Computed values

We ran LDA on tetragonal ZrCrB (P4/nmm) and found that its heat of formation is -0.5 eV atom⁻¹.
When thortveitite-type indium pyrosilicate is calculated with r²SCAN, the heat of formation is -2.5 eV atom⁻¹.
We ran r²SCAN on neutral antisite Au on the Bi sublattice in tetragonal YAuBi2 (P4/mmm) (32-atom host supercell) and found that its average displacement of first-nearest-neighbor atoms away from the defect site is -0.125 Å and its greatest distance moved by any host atom is 0.318 Å.
When the orthorhombic ZrAsS(100) surface (Immm) (t_film = 7.2 Å) is calculated with LDA, the theoretical band-gap energy is 0.0 eV.
When a (10-10) film of HfZr2C3 (about 11 Å thick ({211} on the underlying cubic axes), with B for the outermost C) is calculated with GGA-PBEsol, the density of states N(E) averaged over approximately E_F ± 0.2 eV is 0.292 states/eV per atom.
When the (100) surface of Ba3SiCl2 (Immm) (4.7 Å film) is calculated with r²SCAN, the specific surface energy is 0.5 J/m^2.
We ran r2SCAN+D3(BJ)-ATM on a two-dimensional crystal of trigonal Li2TeCl6 (P-31m) (1 ML) and found that its electron affinity χ is 4.3 eV.
We ran WC on the (110) surface of MnRhPtAl (F-43m) (4.3 Å film) and found that its E_vac − E_F is 4.8 eV.